DFT (r2SCAN) predicts that Pd on Ti's site in TiSi2 (space group Cmcm) (rich limits set by the pure elements or spontaneous vacancies, ignoring other compounds) (remark: not checked against measurements) has a heat of solution of bulk palladium at the Ti-rich limit of 2.49 eV and a heat of solution of bulk palladium at the Si-rich limit of 1.08 eV.
DFT (r2SCAN) predicts that Zn on Al's site in Mo3Al (space group Pm-3n) (rich limits set by the pure elements or spontaneous vacancies, ignoring other compounds) (remark: not checked against measurements) has a heat of solution of bulk zinc at the Mo-rich limit of -0.05 eV and a heat of solution of bulk zinc at the Al-rich limit of 0.97 eV.
PBEsol on r²SCAN geometries gives amorphous SiO2 with one OH group to six Si, containing one interstitial Ge atom (charge 0, mean over cells' lowest sites) (remark: not checked against measurements; the glass is a bond-switching model) a solution energy referenced to bulk Ge of 1.30 eV and a solution energy relative to a free germanium atom of -2.85 eV.
DFT (r2SCAN) predicts that interstitial In in Ti2AlN (space group P63/mmc) (remark: not checked against measurements; it pushes an atom of Al off its site) has a solution energy of In relative to bulk In of 2.52 eV.
PBEsol on r²SCAN geometries predicts that interstitial Cr in a-SiN:H with 20 at.% H (charge +1, Fermi level at mid-gap, mean over cells' lowest sites) (remark: not checked against measurements; the glass is a bond-switching model; the guest binds to a flaw of the glass in some cells) has a solution energy referenced to bulk Cr of 2.03 eV and a solution energy relative to a free chromium atom of -2.72 eV.
PBEsol on rescaled r²SCAN geometries predicts that interstitial B in NbAl3 (space group I4/mmm) (most stable site, B next to 4 Al and 2 Nb, B taken from α-rhombohedral B) (remark: not checked against measurements) has a solution energy without ZPE correction of 1.57 eV.
PBEsol on r²SCAN geometries gives Cu on N's site in TaN (space group P-62m) (rich limits set by the pure elements or spontaneous vacancies, ignoring other compounds) (remark: not checked against measurements; may not be converged with the cell's size) a heat of solution of bulk copper at the Ta-rich limit of 4.64 eV and a heat of solution of bulk copper at the N-rich limit of 7.32 eV.
DFT (r2SCAN) predicts that Os on Zr's site in ZrC (space group Fm-3m) (rich limits set by the pure elements or spontaneous vacancies, ignoring other compounds) (remark: not checked against measurements) has a heat of solution of bulk osmium at the Zr-rich limit of 3.55 eV and a heat of solution of bulk osmium at the C-rich limit of 2.40 eV.
PBEsol on r²SCAN geometries gives interstitial W in amorphous GeSe (charge +2, Fermi level at mid-gap, mean over cells' lowest sites) (remark: not checked against measurements; a learned potential made the glass; charge or spin leaves the guest in some cells; an electronic state is unsure) a solution energy referenced to bulk W of 1.31 eV and a solution energy relative to a free tungsten atom of -7.84 eV.
RPBE on r²SCAN geometries gives Os_Hf in hafnium metal (Hf) (space group #194) (remark: not checked against measurements) a solution energy of Os relative to bulk Os of 0.29 eV.
PBE0-D3(BJ) on r²SCAN+rVV10 geometries predicts that one Cl2 molecule in GeS2 in the amorphous state (at one cell's lowest site, centred 1.41 Å from the nearest atom of the undisturbed glass, closest contact Cl to S 2.76 Å) (remark: not checked against measurements; a learned potential made the glass; for the intact gas, which may also react with the glass) has a dissolution energy (referenced to the free gas, negative if favorable) of -0.42 eV.
PBEsol on r²SCAN geometries predicts that Re_Ti in Ti2CN (space group #141) (an ordered alloy) (remark: not checked against measurements) has a dissolution energy of Re with elemental bulk Re and Ti as reference states of 3.38 eV.
optB86b-vdW on r²SCAN geometries predicts that Hf_Nb in niobium disilicide (NbSi2) (space group #180) (rich limits set by the pure elements or spontaneous vacancies, ignoring other compounds) (remark: not checked against measurements) has a heat of solution of bulk hafnium at the Nb-rich limit of 0.12 eV and a heat of solution of bulk hafnium at the Si-rich limit of -1.47 eV.
DFT (r2SCAN) gives I trapped at a vacancy of Ir in iridium(IV) oxide (IrO2) (space group #136) (I next to 6 O, including the vacancy's formation, I taken from HI with release of H2, removed Ir referred to the pure element) (remark: not checked against measurements) a solution energy without ZPE correction of 4.06 eV and a dissolution energy including zero-point vibrational energy of 4.09 eV.
DFT (r2SCAN) predicts that N_i in hafnium diboride (HfB2) (space group #191) (most stable site, N next to 2 B, N taken from NH3 with release of H2) (remark: not checked against measurements) has a solution energy without ZPE correction of 4.68 eV and a dissolution energy including zero-point vibrational energy of 4.28 eV.
DFT (r2SCAN) gives Be_Si in titanium monosilicide (TiSi) (space group #62) (remark: not checked against measurements) a dissolution energy of Be with elemental bulk Be and Si as reference states of 0.77 eV.
PBEsol on r²SCAN geometries predicts that K on Ir's site in IrSi (space group Pnma) (remark: not checked against measurements) has a dissolution energy of K with elemental bulk K and Ir as reference states of 5.42 eV.
PBEsol on r²SCAN geometries predicts that Sn_N in vanadium(III) nitride (VN) (space group #187) (remark: not checked against measurements) has a dissolution energy of Sn with bulk Sn and N2 as reference states of 12.70 eV.
RPBE on r²SCAN geometries predicts that La on Al's site in Ni2Al3 (space group P-3m1) (the lowest of the inequivalent sites, rich limits set by the pure elements or spontaneous vacancies, ignoring other compounds) (remark: not checked against measurements) has a heat of solution of bulk lanthanum at the Ni-rich limit of 1.37 eV and a heat of solution of bulk lanthanum at the Al-rich limit of 2.36 eV.
DFT (r2SCAN) gives interstitial Mo in amorphous MgSiO3 (charge +3, Fermi level at mid-gap, mean over cells' lowest sites) (remark: not checked against measurements; a learned potential made the glass) a solution energy referenced to bulk Mo of 2.95 eV and a solution energy relative to a free molybdenum atom of -2.67 eV.
DD-PBE0 on r²SCAN geometries predicts that interstitial Mg in a-SiCN:H with 21 at.% H (charge 0, mean over cells' lowest sites) (remark: not checked against measurements; the glass is a bond-switching model; the guest binds to a flaw of the glass in some cells; the glass settled further in some cells) has a solution energy relative to a free magnesium atom of -2.61 eV.
r²SCAN on rescaled RPBE geometries gives P_i in nickel (Ni) (space group #225) (ferromagnetic, most stable site, P next to 6 Ni, P taken from PH3 with release of H2) (remark: not checked against measurements; this functional tends to overestimate metals' moments) a solution energy without ZPE correction of 1.81 eV and a ZPE-corrected solution energy (ZPE from RPBE) of 1.65 eV.
optB86b-vdW on r²SCAN geometries predicts that Mg_Pt in platinum dialuminide (PtAl2) (space group #225) (remark: not checked against measurements) has a dissolution energy of Mg with elemental bulk Mg and Pt as reference states of 3.87 eV.
PBEsol on r²SCAN geometries predicts that K on Al's site in IrAl (space group Pm-3m) (remark: not checked against measurements; may not be converged with the cell's size) has a dissolution energy of K with elemental bulk K and Al as reference states of 5.48 eV.